Computed values

Compound  Space group  System  Method  Remark  Result
bare Ru(0001)  -  ordered monolayer of the amine C4H11N (R-NH2 → RNH2*, R = butyl)  optB88-vdW on rev-vdW-DF2 geometries  this kind of calculation missed its lab check  packing density with the lowest energy per molecule (out of 3.97, 4.54 and 5.29) 3.97 molecules/nm²
amorphous indium gallium zinc oxide with an atomic ratio of In:Ga:Zn = 5:1:3  -  O atom (bonded to 3 In and 1 Zn at 2.03 to 2.27 Å), defect-free, quenched sample 2  HSE06 on r2SCAN geometries  such values missed their lab check; a learned potential made the glass  quadrupole coupling C_Q of ¹⁷O 4.00 MHz
hydroxylated bixbyite In2O3(111) (3.4 bridging OH nm⁻²)  -  reaction OH* + MeSO3H → O3SMe* + H2O (surface group's replacement), 1.78 nm² cell  HSE06-D3(BJ)//r2SCAN+rVV10  not checked against measurements; a barrierless path may exist; a higher saddle may lie on the way; a lower path may exist; the product isn't quite the equation's; the saddle covers only a later part of the step  activation barrier (from the start of the path) 0.16 eV; transition-state energy (relative to the separated reactants) -2.29 eV; reverse barrier (from the adsorbed products) 0.32 eV; overall barrier (largest rise from any state to a later one, desorption included) 0.95 eV
(110) silicon with a SiO2 overlayer  -  Si dangling bond (backed by three Si, a centre of the Pb family) near the interface, 0.8 Å into the Si from interface 2, total charge 0, reaction: Si• + H2 → Si-H + H  HISS  one path at one site in one model; the released atom ends up bonded, not free; the same calculation in HSE06 missed its lab check  energy of the initial state relative to the neutral dangling bond alone and H2 in the gas 0.20 eV; energy of the transition state relative to the neutral dangling bond alone and H2 in the gas 1.38 eV; energy of the final state relative to the neutral dangling bond alone and H2 in the gas 0.94 eV; reaction energy from separated reactants to separated products 1.15 eV
gaseous ZrI2⁺  -  cation of: zirconium diiodide  ωB97M-V//ωB97X-D3(BJ)  -  ground-state spin multiplicity 2
bare (110) face of molybdenum  -  H2 adsorbed on a full inhibitor layer of 1,3-dimethylimidazol-2-ylidene (bound by IMe → C5H7N2* + ½ H2; 2.6 per nm²), 1.54 nm² cell  r2SCAN+rVV10  -  change in the cell's dipole moment on adsorption (positive if its positive end points outward) -0.01 e Å; change in work function on adsorption 0.01 eV; zero-point correction to the adsorption energy 0.05 eV; harmonic entropy of adsorption (250 °C, 1 bar) -72 J/(mol K)
reaction Ni(CH2CHCH2)(Cp)* → Ni(cyclo[CCHCHCHCH])(CH2CHCH2)* + H* on Al/Ni-terminated NiAl(110) precovered with 2.1 CH2CHCH2 per nm²  -  0.94 nm² cell  harmonic transition-state theory on RPBE//rev-vdW-DF2  may be too fast, as any rise to the separated fragments isn't counted  log10 of the reaction probability per collision from the gas (300 °C, if the layer doesn't block it) -20.0
interstitial O segregated to the B20 CoSi(001)/TiN(111) interface with Ti termination of the TiN  -  one solute atom per 1.15 nm², matched at 6:15 surface cells, rotated by 0°, TiN strained by 1.5% and -2.4%  DFT (r2SCAN)  this method missed its lab check; an idealized interface, with no sites tried inside the TiN; may not be fully relaxed; the host has moments that may be an artifact; the interface was relaxed in a higher electronic state; the conductor would break within itself first  Rice-Wang change in the work of separation per solute atom (negative if embrittling) (solute on the CoSi fracture surface) -0.05 eV; change in the work of separation per area (solute on the CoSi fracture surface) -0.01 J/m²
gas-phase ion-pair formation e⁻ + Te(iPr)F → Te(iPr)⁺ + F⁻ + e⁻  -  -  r2SCAN-D4//ωB97X-D3(BJ)  not checked against measurements  thermochemical threshold energy at 0 K 8.31 eV
corundum (alumina)  -  substitutional C impurity at the O site adjacent to a substitutional N impurity at the O site (CO–NO), charge +3  DFT (r2SCAN)  such values missed their lab check, which had only other elements  initial-state Al 2p binding-energy shift from the perfect crystal (one atom 1.9 Å from the defect's centre) 1.62 eV; initial-state Al 2p binding-energy shift from the perfect crystal (one atom 2.4 Å from the defect's centre, the lower in value of 2 sorts there) 1.38 eV; initial-state Al 2p binding-energy shift from the perfect crystal (one atom 2.4 Å from the defect's centre, the higher in value of 2 sorts there) 1.74 eV; initial-state Al 2p binding-energy shift from the perfect crystal (one atom 2.6 Å from the defect's centre, the lower in value of 2 sorts there) 1.12 eV; initial-state Al 2p binding-energy shift from the perfect crystal (one atom 2.6 Å from the defect's centre, the higher in value of 2 sorts there) 1.29 eV; initial-state Al 2p binding-energy shift from the perfect crystal (one atom 3.0 Å from the defect's centre) 1.26 eV
gas-phase dissociative ionization e⁻ + Mo(NtBu)2Me → Mo(NtBu)Me + NtBu⁺ (rearranged) + 2 e⁻  -  -  B2GP-PLYP-D3(BJ)//ωB97X-D3(BJ)  not checked against measurements; the double hybrid and the other functionals disagree  thermochemical threshold energy at 0 K 11.35 eV
reduced-density amorphous InGaZnO4 (ρ = 4.75 g cm⁻³)  -  O atom (neighbours Zn at 1.96 Å (which has 3 O), Zn at 2.03 Å (4 O), In at 2.18 Å (6 O), In at 2.37 Å (4 O); 3.49 Å from the defect) at an O vacancy (charge +1; the missing O was bonded to 3 In; nearest metals In at 2.0 Å, In at 2.3 Å, In at 2.4 Å, Ga at 3.3 Å and Ga at 3.7 Å)  LAK on r2SCAN geometries  a learned potential made the glass; this form is never the stable one in HSE06  net s spin on the atom (in its PAW sphere) 0.007 electrons; net p spin on the atom (in its PAW sphere) 0.073 electrons
N(CH3)2 on the Ru/Si-terminated CsCl-type RuSi(110) surface  -  -  optB88-vdW//rev-vdW-DF2  the same calculation in rev-vdW-DF2 missed its lab check  formation energy (against CH4(g), NH3(g) and H2(g)) 1.39 eV
SiF3CH3* dissociation to SiF2CH3* + F* over the hexagonal MoSi2(10-11) surface with Si termination  -  -  RPBE//rev-vdW-DF2  -  activation barrier from the adsorbed reactant 1.43 eV; energy of the transition state relative to the gas-phase reactant 1.52 eV
monoclinic zirconia  P21/c  substitutional Os impurity at the Zr site (OsZr), net spin 2 μB at charge +2 and 3 μB at charge +1  HISS  a lower electronic state was found; such values missed their lab check  emission width at 0 K (electron capture at charge +2) 0.60 eV
V_O with added F near the a-SiO2/a-InGaZnO4 interface (model 2)  -  3.2 Å into the amorphous InGaZnO4 from interface 1  hybrid DFT (HSE06)  one site in one model; a nearby site is lower; a lower state of another sort isn't counted; a lower structure may be missing; includes a wider rearrangement of the stack; not checked against measurements  passivation reaction energy (negative if exothermic) exchanging atoms with F2 molecules (Fermi level at mid-gap of amorphous InGaZnO4) -4.77 eV; passivation reaction energy (negative if exothermic) from HF, releasing 1/2 H2 (Fermi level at mid-gap of amorphous InGaZnO4) -1.87 eV
diamond cubic silicon  Fd-3m  substitutional C adjacent to an interstitial Cr atom (C_Si–Cr_i), charge 0, spin 2, about Cs symmetry  hybrid DFT (HSE06)  -  net spin on all the C atoms -0.06 electrons; net spin on all the Cr atoms 3.70 electrons; net spin on all the Si atoms 0.37 electrons
boron nitride  F-43m  interstitial Ni atom (Ni_i), charge +2, 2 unpaired electrons  hybrid DFT (HSE06)  -  on-site force constant of Ni (in any direction) 45.5 eV/Å²
As on Ga's site near the interface of Al2O3 on As-terminated In0.5Ga0.5As(001)  -  8.4 Å into the In0.5Ga0.5As from interface 2, the lower As-terminated (001) face of In0.5Ga0.5As against Al2O3, at a site bonded to 4 As  hybrid DFT (HSE06)  one site in one model; this method missed its lab check  effective correlation energy U (charge +1) 0.27 eV
clean amorphous HfO2 surface  -  ligand transfer O* + TiF4 → O-TiF3* + F*, which hands F to a top Hf atom (originally bonded to 5 O), 1.19 nm² cell  HSE06-D3(BJ)//r2SCAN+rVV10  not checked against measurements; a higher saddle may lie on the way; a ligand has nearly transferred in the adsorbed state; one patch of a glass that a learned potential made  activation barrier (from the adsorbed state) 0.93 eV
H interstitial in amorphous In-Ga-Zn-O (In:Ga:Zn = 3:1:2)  -  mean over sites  HISS  a learned potential made the glass; not checked against measurements; in r2SCAN it would probably ionise first at some sites  lowest single-hop barrier (charge -1, H moves among the metals) 0.91 eV
reaction RuH2(CO)(g) + e⁻ → RuH(CO)(g) + H⁻(g)  -  -  r2SCAN-D4//ωB97X-D3(BJ)  not checked against measurements  thermochemical threshold energy at 0 K 2.25 eV
aqueous oxidation of the Si-Si bond of SiH2(OH)-Si(GeH3)3 (a cluster model of SiGe) by HO2⁻  -  3 further explicit waters, etchant at 1 mol/L, multistep oxidation  r2SCAN-D4/SMD//B3LYP-D4  this method missed its lab check; the change with temperature is unreliable  log10 of the Eyring rate per bond in s⁻¹ (80 °C, 1 mol/L of etchant) 7.9
tantalum  Im-3m  under a constant hydrostatic pressure of 4 GPa, in tension along [111], other stresses relaxed, stress and strain counted from the hydrostatic state  DFT (r2SCAN)  the structure may change to another form before the highest stress; past the first instability in r2SCAN  volume change (at 37.5% tensile strain) 14.2 %; volume change (at 40% tensile strain) 15.0 %; volume change (at 42.5% tensile strain) 15.2 %